[HSE06] ScInN2 (space group Pmc21), neutral Sc interstitial, 32-atom cell: computed widest gap near the Fermi level = 1.291 eV, computed gap between filled and empty levels = 0.000 eV
[r2SCAN] BaUSi2O8 (space group Cmcm), neutral O interstitial, 24-atom cell: largest spin moment on one atom = 1.063 μB
[HSE06] Cd2N27Sc25 (space group Immm, #71), two solute atoms near each other: density of states within about 0.4 eV of the Fermi level = 0.176 states/eV per atom
[PBEsol] CoPSe (space group P213), (001) surface, 13.8 Å film: surface energy = 1.30 J/m2
[r2SCAN] Hf2TiN3 (space group P21/m): density of states within about 0.4 eV of the Fermi level = 0.352 states/eV per atom
[HSE06] NiSi8Ti5Zr2 (space group Pm, #6), neutral silicon vacancy (V_Si) (site 1 of 8), calculated in a cell of 32 atoms: density of states within about 0.4 eV of the Fermi level = 0.408 states/eV per atom
[r2SCAN] ScFeSi (space group P4/nmm), (100) surface, 7.8 Å film (remark: doubtful): surface energy = 1.88 J/m2
[mBEEF] In2N3Sc (space group P-3m1, #164), hafnium-for-scandium substitution (Hf_Sc), 1 out of 4 (remark: doubtful: it includes the strain energy of another functional's geometry): substitution energy = 1.27 eV
[PBEsol] AlGaGe, (110)-oriented slab, roughly 11 angstroms thick, using the ordered phase's crystallographic axes, outermost aluminum atoms replaced by indium: density of states within about 0.2 eV of the Fermi level = 0.423 states/eV per atom
[HSEsol] TaSn3S8 (space group P2/m), neutral S vacancy (site 4 of 4), 24-atom cell: density of states within about 0.4 eV of the Fermi level = 0.199 states/eV per atom
[PBEsol] Cu5NiPt2 (space group R3m, #160): density of states within about 0.2 eV of the Fermi level = 0.671 states/eV per atom, spin polarisation near the Fermi level = -39.78 %, largest spin moment on one atom = 0.524 μB
[PET-MAD-S 1.6 (machine-learned potential)] Ba7CaPb16 (space group Pm, #6): energy of formation = -0.59 eV/atom
[r2SCAN+D3(BJ)-ATM] K2O4Zn3 (space group C2/c, #15): computed widest gap near the Fermi level = 1.989 eV, computed gap between filled and empty levels = 1.989 eV
[HSE06] Al2SSi (space group I-42d, #122), (110) slab, 15.7-Å-thick slab: electron affinity = 4.28 eV
[G0W0+BSE] Li5CuO4 (space group C2/m): binding energy of the lowest direct exciton = 2.172 eV, energy of the lowest bright exciton = 2.889 eV
[PBEsol] AsSn2Te (space group R3m, #160), phosphorus-for-arsenic substitution (P_As), 1 out of 7: density of states within about 0.4 eV of the Fermi level = 0.400 states/eV per atom